Simulation summary

HSE06 gives Cl on O's site next to F on O's site in monoclinic ZrO2 [P21/c] (charge -1, spin 1/2, on the O site with 3 Zr at a mean 2.09 Å and the O site with 3 Zr at a mean 2.09 Å, about C1 symmetry, nucleus: Zr with 5 O at 2.11 to 2.27 Å, 1 F at 2.35 Å and 1 Cl at 2.41 Å, 4.52 Å from the atom with the most spin) (remark: hardly checked against measurements for such a metal; this charge is never the stable one; much of the isotropic part may be the PAW potential's error; the isotropic part is numerically unsure by about 3 MHz; the orbital term is left out, and may be large; the isotropic part lacks core polarization) an isotropic component of the ⁹¹Zr hyperfine tensor of -7.07 MHz. DD-PBE0 on HSE06 geometries gives the N-C pair (N_{O}–C_{O}) in ordered Hf0.5Zr0.5O2 [Pc] (polar orthorhombic phase, Hf and Zr in alternate (001) planes, charge 0, spin 1/2, on the O site with 2 Hf and 2 Zr at a mean 2.19 Å and the O site with 2 Hf and 2 Zr at a mean 2.19 Å, about C1 symmetry, nucleus: Zr with 6 O at 2.01 to 2.77 Å, 1 N at 2.17 Å and 1 C at 2.20 Å, 2.2 Å from the atom with the most spin) (remark: the isotropic part is numerically unsure by about 3 MHz; the isotropic part lacks core polarization) an isotropic component of the ⁹¹Zr hyperfine tensor of 8.56 MHz.